DFT results

* cesium silver fluoride Cs12Ag6F19 (P1, No. 1): r2SCAN density 5.05 g/cm³, energy above competing phases 24 meV/atom, cohesive energy 3.43 eV/atom
* Tm4SiC2 (Cmcm, No. 63): r2SCAN (remark: 4f moments left out) net magnetic moment 0.06 μB per atom